| Compound | Space group | Functional | Density of states N(E) averaged over approximately EF ± 0.2 eV [states/eV per atom] |
|---|---|---|---|
| ZrWAlC | P-3m1 | HSE06 hybrid DFT | 0.247 |